Relaxed structures from a DFT study of In at the Σ27 (115)[1-10] symmetric tilt grain boundary in fcc Cu

They can include metastable forms and reference structures, such as a clean host or a free molecule. Learned potentials proposed many of the starting structures, and made any amorphous part.

A slab (216 Cu and 1 In atoms), relaxed in r2SCAN with the first 30 atoms held:
217
Lattice="7.5851 0 0 0 13.1378 0 0 0 37.52" pbc="T T F"
Cu 1.266 6.223 17.369
Cu 3.794 6.223 17.369
Cu 6.323 6.223 17.369
Cu 1.266 12.188 17.697
Cu 3.794 12.188 17.697
Cu 6.323 12.188 17.697
Cu 0.002 4.132 17.846
Cu 2.53 4.132 17.846
Cu 5.058 4.132 17.846
Cu 1.266 9.626 17.923
Cu 3.794 9.626 17.923
Cu 6.323 9.626 17.923
Cu 0.002 1.092 18.563
Cu 2.53 1.092 18.563
Cu 5.058 1.092 18.563
Cu 0.002 7.661 18.952
Cu 2.53 7.661 18.952
Cu 5.058 7.661 18.952
Cu 1.266 3.057 19.593
Cu 3.794 3.057 19.593
Cu 6.323 3.057 19.593
Cu 0.002 10.701 19.669
Cu 2.53 10.701 19.669
Cu 5.058 10.701 19.669
Cu 1.266 5.619 19.819
Cu 3.794 5.619 19.819
Cu 6.323 5.619 19.819
Cu 1.266 12.792 20.146
Cu 3.794 12.792 20.146
Cu 6.323 12.792 20.146
Cu 2.513 5.335 6.495
Cu 5.041 5.335 6.495
Cu 7.569 5.335 6.495
Cu 1.252 9.744 7.047
Cu 3.78 9.743 7.047
Cu 6.309 9.743 7.047
Cu 2.515 2.805 7.161
Cu 5.043 2.805 7.162
Cu 7.572 2.805 7.161
Cu 1.256 0.557 7.466
Cu 3.784 0.557 7.466
Cu 6.313 0.557 7.466
Cu 1.25 7.218 7.537
Cu 3.779 7.218 7.538
Cu 6.307 7.218 7.537
Cu 5.044 11.55 8.202
Cu 2.515 11.55 8.202
Cu 7.572 11.55 8.202
Cu 1.249 4.642 8.419
Cu 3.778 4.642 8.419
Cu 6.306 4.642 8.419
Cu 2.517 8.921 8.934
Cu 5.045 8.921 8.934
Cu 7.574 8.921 8.934
Cu 1.249 2.26 9.215
Cu 3.777 2.26 9.216
Cu 6.305 2.26 9.215
Cu 2.516 6.473 9.624
Cu 5.044 6.473 9.624
Cu 7.573 6.473 9.624
Cu 1.251 13.012 9.819
Cu 3.779 13.012 9.819
Cu 6.307 13.012 9.819
Cu 1.257 10.632 10.334
Cu 3.785 10.632 10.333
Cu 6.314 10.632 10.334
Cu 2.516 4 10.491
Cu 5.044 4 10.491
Cu 7.573 4 10.491
Cu 1.256 8.223 10.974
Cu 3.784 8.223 10.974
Cu 6.313 8.223 10.974
Cu 2.518 1.516 11.255
Cu 5.046 1.516 11.255
Cu 7.574 1.516 11.254
Cu 1.258 5.774 11.681
Cu 3.786 5.774 11.68
Cu 6.315 5.774 11.681
Cu 2.522 12.273 11.888
Cu 5.05 12.273 11.888
Cu 7.578 12.273 11.888
Cu 2.527 9.913 12.443
Cu 5.055 9.913 12.443
Cu 7.583 9.914 12.444
Cu 1.259 3.221 12.522
Cu 3.788 3.221 12.522
Cu 6.316 3.222 12.522
Cu 2.527 7.495 12.996
Cu 5.056 7.495 12.996
Cu 7.584 7.494 12.996
Cu 1.257 0.788 13.368
Cu 3.786 0.788 13.369
Cu 6.314 0.788 13.368
Cu 0 4.984 13.671
Cu 2.529 4.984 13.67
Cu 5.057 4.984 13.67
Cu 1.263 11.582 14.012
Cu 3.792 11.582 14.013
Cu 6.32 11.582 14.012
Cu 1.267 9.147 14.482
Cu 3.795 9.147 14.482
Cu 6.324 9.147 14.482
Cu 2.526 2.526 14.599
Cu 5.055 2.526 14.599
Cu 7.583 2.526 14.599
Cu 1.269 6.677 14.954
Cu 3.797 6.677 14.953
Cu 6.325 6.677 14.954
Cu 2.524 0.129 15.626
Cu 5.053 0.129 15.627
Cu 7.581 0.129 15.627
Cu 1.265 4.363 15.723
Cu 3.794 4.363 15.723
Cu 6.322 4.363 15.724
Cu 0.001 10.745 16.03
Cu 2.529 10.745 16.03
Cu 5.058 10.745 16.03
Cu 0.006 8.187 16.425
Cu 2.535 8.187 16.424
Cu 5.062 8.187 16.425
Cu 1.263 2.1 16.736
Cu 3.791 2.1 16.736
Cu 6.32 2.1 16.736
Cu 1.263 8.666 20.78
Cu 3.791 8.667 20.78
Cu 6.32 8.666 20.781
Cu 0.006 1.618 21.092
Cu 2.534 1.619 21.093
Cu 5.064 1.619 21.093
Cu 0.001 4.176 21.488
Cu 2.529 4.178 21.488
Cu 5.059 4.178 21.488
Cu 1.264 10.93 21.788
Cu 3.794 10.93 21.791
Cu 6.323 10.93 21.788
Cu 2.523 6.698 21.895
Cu 5.052 6.699 21.893
Cu 7.58 6.697 21.895
Cu 1.27 0.107 22.561
Cu 3.797 0.105 22.557
Cu 6.325 0.106 22.561
Cu 2.526 9.094 22.919
Cu 5.054 9.094 22.918
Cu 7.583 9.093 22.919
Cu 1.267 2.579 23.038
Cu 3.795 2.58 23.034
Cu 6.325 2.579 23.038
Cu 1.263 5.015 23.508
Cu 3.791 5.015 23.507
Cu 6.32 5.014 23.509
Cu 0 11.549 23.843
Cu 2.525 11.547 23.84
Cu 5.06 11.547 23.84
Cu 1.257 7.359 24.155
Cu 3.786 7.357 24.154
Cu 6.314 7.358 24.155
Cu 2.53 0.924 24.514
Cu 5.054 0.924 24.514
Cu 7.584 0.925 24.516
Cu 1.259 9.789 25.001
Cu 3.788 9.789 25
Cu 6.316 9.788 25
Cu 2.527 3.346 25.075
Cu 5.055 3.346 25.075
Cu 7.584 3.346 25.08
Cu 2.521 5.706 25.635
Cu 5.05 5.707 25.634
Cu 7.578 5.707 25.636
Cu 1.257 12.337 25.831
Cu 3.787 12.33 25.815
Cu 6.316 12.337 25.831
Cu 2.517 8.086 26.275
Cu 5.046 8.087 26.275
Cu 7.575 8.085 26.275
Cu 1.26 1.653 26.534
Cu 3.784 1.656 26.54
Cu 6.31 1.654 26.534
Cu 2.518 10.567 27.037
Cu 5.044 10.568 27.037
Cu 7.573 10.565 27.034
Cu 1.257 4.064 27.189
Cu 3.784 4.065 27.184
Cu 6.313 4.065 27.19
Cu 1.251 6.441 27.711
Cu 3.779 6.441 27.708
Cu 6.306 6.441 27.712
Cu 2.527 13.032 27.862
Cu 5.032 13.032 27.862
Cu 7.572 13.036 27.882
Cu 1.25 8.829 28.318
Cu 3.778 8.832 28.315
Cu 6.306 8.829 28.317
Cu 2.515 2.365 28.585
Cu 5.046 2.365 28.585
Cu 7.573 2.357 28.57
Cu 1.245 11.213 29.116
Cu 3.778 11.221 29.121
Cu 6.309 11.213 29.116
Cu 2.513 4.964 29.327
Cu 5.045 4.964 29.325
Cu 7.571 4.966 29.326
Cu 1.296 0.607 29.912
Cu 6.259 0.608 29.912
Cu 3.778 0.639 29.965
Cu 1.26 7.12 30.061
Cu 3.787 7.122 30.056
Cu 6.314 7.121 30.061
Cu 2.516 9.378 30.37
Cu 5.045 9.378 30.37
Cu 7.573 9.381 30.37
Cu 1.248 3.153 30.523
Cu 3.78 3.159 30.49
Cu 6.31 3.154 30.522
Cu 2.51 11.903 31.058
Cu 5.043 11.903 31.059
Cu 7.569 11.932 31.076
In 7.569 1.32 32.137

A slab (215 Cu and 1 In atoms), relaxed in r2SCAN with the first 30 atoms held:
216
Lattice="7.5851 0 0 0 13.1378 0 0 0 37.52" pbc="T T F"
Cu 1.266 6.223 17.369
Cu 3.794 6.223 17.369
Cu 6.323 6.223 17.369
Cu 1.266 12.188 17.697
Cu 3.794 12.188 17.697
Cu 6.323 12.188 17.697
Cu 0.002 4.132 17.846
Cu 2.53 4.132 17.846
Cu 5.058 4.132 17.846
Cu 1.266 9.626 17.923
Cu 3.794 9.626 17.923
Cu 6.323 9.626 17.923
Cu 0.002 1.092 18.563
Cu 2.53 1.092 18.563
Cu 5.058 1.092 18.563
Cu 0.002 7.661 18.952
Cu 2.53 7.661 18.952
Cu 5.058 7.661 18.952
Cu 1.266 3.057 19.593
Cu 3.794 3.057 19.593
Cu 6.323 3.057 19.593
Cu 0.002 10.701 19.669
Cu 2.53 10.701 19.669
Cu 5.058 10.701 19.669
Cu 1.266 5.619 19.819
Cu 3.794 5.619 19.819
Cu 6.323 5.619 19.819
Cu 1.266 12.792 20.146
Cu 3.794 12.792 20.146
Cu 6.323 12.792 20.146
Cu 2.509 5.337 6.495
Cu 5.038 5.337 6.495
Cu 7.566 5.337 6.495
Cu 1.249 9.745 7.047
Cu 3.777 9.745 7.047
Cu 6.305 9.745 7.047
Cu 2.512 2.808 7.161
Cu 5.04 2.808 7.161
Cu 7.569 2.808 7.161
Cu 1.252 0.56 7.467
Cu 3.781 0.56 7.466
Cu 6.309 0.56 7.466
Cu 1.247 7.22 7.538
Cu 3.775 7.22 7.538
Cu 6.304 7.219 7.538
Cu 2.512 11.552 8.202
Cu 5.04 11.552 8.202
Cu 7.569 11.552 8.201
Cu 1.246 4.645 8.418
Cu 3.774 4.645 8.418
Cu 6.303 4.645 8.418
Cu 2.514 8.923 8.935
Cu 5.042 8.923 8.935
Cu 7.57 8.923 8.935
Cu 1.246 2.263 9.215
Cu 3.774 2.263 9.215
Cu 6.302 2.263 9.215
Cu 2.513 6.475 9.625
Cu 5.041 6.475 9.625
Cu 7.57 6.475 9.625
Cu 1.248 13.014 9.818
Cu 3.776 13.014 9.818
Cu 6.305 13.014 9.818
Cu 1.254 10.634 10.334
Cu 3.782 10.634 10.334
Cu 6.31 10.634 10.333
Cu 2.513 4.002 10.491
Cu 5.041 4.002 10.491
Cu 7.57 4.002 10.491
Cu 1.253 8.225 10.974
Cu 3.781 8.225 10.974
Cu 6.31 8.225 10.974
Cu 2.515 1.518 11.254
Cu 5.044 1.518 11.254
Cu 7.572 1.518 11.254
Cu 1.255 5.776 11.681
Cu 3.784 5.776 11.681
Cu 6.312 5.776 11.681
Cu 2.519 12.275 11.888
Cu 5.048 12.275 11.888
Cu 7.576 12.275 11.888
Cu 2.524 9.915 12.442
Cu 5.053 9.915 12.442
Cu 7.581 9.915 12.442
Cu 1.257 3.223 12.522
Cu 3.785 3.223 12.522
Cu 6.313 3.223 12.522
Cu 2.525 7.496 12.996
Cu 5.053 7.496 12.996
Cu 7.581 7.496 12.996
Cu 1.255 0.789 13.368
Cu 3.784 0.789 13.368
Cu 6.312 0.789 13.368
Cu 2.527 4.986 13.67
Cu 5.055 4.986 13.67
Cu 7.583 4.986 13.671
Cu 1.262 11.584 14.012
Cu 3.79 11.584 14.012
Cu 6.318 11.583 14.012
Cu 1.265 9.149 14.481
Cu 3.794 9.149 14.481
Cu 6.322 9.149 14.482
Cu 2.525 2.527 14.6
Cu 5.053 2.527 14.6
Cu 7.582 2.527 14.599
Cu 1.266 6.679 14.953
Cu 3.795 6.679 14.953
Cu 6.323 6.679 14.953
Cu 2.523 0.13 15.626
Cu 5.052 0.13 15.626
Cu 7.58 0.13 15.626
Cu 1.264 4.364 15.724
Cu 3.792 4.364 15.724
Cu 6.321 4.364 15.724
Cu 0 10.745 16.03
Cu 2.529 10.745 16.03
Cu 5.057 10.745 16.03
Cu 0.005 8.187 16.425
Cu 2.534 8.187 16.424
Cu 5.062 8.187 16.425
Cu 1.262 2.101 16.736
Cu 3.791 2.101 16.737
Cu 6.319 2.1 16.737
Cu 1.263 8.668 20.781
Cu 3.791 8.667 20.785
Cu 6.319 8.667 20.781
Cu 0.006 1.617 21.09
Cu 2.534 1.617 21.089
Cu 5.063 1.617 21.089
Cu 0.001 4.177 21.486
Cu 2.53 4.176 21.486
Cu 5.057 4.176 21.487
Cu 1.266 10.932 21.791
Cu 3.794 10.932 21.791
Cu 6.321 10.932 21.79
Cu 2.523 6.699 21.89
Cu 5.051 6.698 21.891
Cu 7.58 6.699 21.893
Cu 1.27 0.108 22.561
Cu 3.797 0.107 22.561
Cu 6.324 0.108 22.561
Cu 2.525 9.098 22.923
Cu 5.056 9.098 22.923
Cu 7.583 9.098 22.919
Cu 1.267 2.577 23.032
Cu 3.795 2.574 23.034
Cu 6.323 2.577 23.032
Cu 1.262 5.015 23.504
Cu 3.79 5.011 23.506
Cu 6.318 5.015 23.503
Cu 0 11.553 23.843
Cu 2.528 11.551 23.846
Cu 5.057 11.551 23.846
Cu 3.785 7.357 24.144
Cu 1.256 7.361 24.151
Cu 6.314 7.361 24.151
Cu 2.526 0.919 24.521
Cu 5.056 0.919 24.521
Cu 7.583 0.923 24.519
Cu 1.255 9.793 25.005
Cu 3.787 9.791 25.003
Cu 6.319 9.794 25.005
Cu 2.525 3.343 25.067
Cu 5.056 3.342 25.068
Cu 7.583 3.345 25.069
Cu 2.518 5.708 25.626
Cu 5.05 5.708 25.627
Cu 7.577 5.709 25.627
Cu 1.255 12.335 25.841
Cu 3.787 12.336 25.837
Cu 6.318 12.335 25.841
Cu 2.516 8.086 26.266
Cu 5.045 8.086 26.267
Cu 7.573 8.088 26.275
Cu 1.255 1.653 26.54
Cu 3.784 1.654 26.536
Cu 6.313 1.654 26.539
Cu 2.516 10.565 27.035
Cu 5.045 10.566 27.036
Cu 7.573 10.562 27.055
Cu 1.256 4.066 27.169
Cu 3.783 4.064 27.166
Cu 6.311 4.067 27.169
Cu 1.246 6.447 27.704
Cu 3.775 6.441 27.696
Cu 6.305 6.447 27.702
Cu 2.518 13.048 27.887
Cu 5.041 13.047 27.887
Cu 7.572 13.052 27.897
Cu 1.246 8.829 28.327
Cu 3.779 8.824 28.304
Cu 6.311 8.829 28.327
Cu 2.52 2.361 28.573
Cu 5.042 2.36 28.572
Cu 7.573 2.368 28.573
Cu 1.249 11.232 29.102
Cu 3.776 11.214 29.102
Cu 6.304 11.232 29.102
Cu 2.52 4.957 29.299
Cu 5.039 4.957 29.299
Cu 7.573 4.966 29.302
Cu 3.777 0.64 29.975
Cu 1.259 0.677 29.969
Cu 6.296 0.677 29.968
Cu 3.793 7.1 30.047
Cu 1.291 7.061 30.067
Cu 6.296 7.059 30.066
Cu 2.559 9.36 30.373
Cu 5.002 9.362 30.373
Cu 1.252 3.175 30.472
Cu 3.781 3.157 30.474
Cu 6.309 3.175 30.472
In 7.573 9.33 30.893
Cu 2.507 11.902 31.032
Cu 5.045 11.903 31.032
Cu 7.569 12.012 31.044
